First-principles data

Cs3CoH6 in Fm-3m, (110) surface, 12.4 Å film by DFT-PBEsol -> calculated band gap 0.98 eV
Au4Ag in I4/m by DFT-PBEsol -> B0 163 GPa
Fe13Co3 in P4/mmm by DFT-PBEsol -> cell length a 5.601 Å, c-axis length 5.595 Å
SnK₂Br₄ in C2/m, No. 12, (100) facet, 12.4 Å thick film by N12 (remark: doubtful: it includes the strain energy of another functional's geometry) -> surface energy σ 0.05 J m⁻²
Al₆Mn in Cmcm, No. 63, rhenium dopant on a manganese site, substituted fraction x = 1/4 by optB86b-vdW -> electronic density of states near the Fermi level (within about 0.4 eV) 0.316 states/eV per atom
ScCuOS in P4/nmm, (100) surface, 3.6 Å film by DFT (LDA) -> ionisation energy 4.93 eV
Chevrel-phase Mo₃Se₄ by rev-vdW-DF2 -> calculated largest spacing between adjacent energy levels near the Fermi level 1.145 eV, calculated energy of the lowest unoccupied state relative to the highest occupied state 0.024 eV; vs measured: band gap 0 eV (Chevrel phase, a metal, no gap)
PdYMg in P-62m, No. 189 by DFT-PBEsol -> cell volume per atom 21.0 Å³ per atom
CdInSbSe in R3m by DFT (LDA) (remark: doubtful: it includes the strain energy of another functional's geometry) -> E_form -0.27 eV/atom
ordered Cd₀.₅Hg₀.₅Se₀.₂₅Te₀.₅S₀.₂₅ in Cm, No. 8 by DFT-r2SCAN -> average bond length from Te to its 4 closest atoms 2.822 Å, average bond length from S to its 4 closest atoms 2.600 Å
Mo3Co3Al2 in R32, (10-10) surface, 4.0 Å film by DFT-r2SCAN -> electronic density of states near the Fermi level (within about 0.2 eV) 1.096 states/eV per atom
L12 GaFe₃, (311) facet, 5.4 Å thick film by r2SCAN+rVV10 -> magnetization M 2.00 μ_B/atom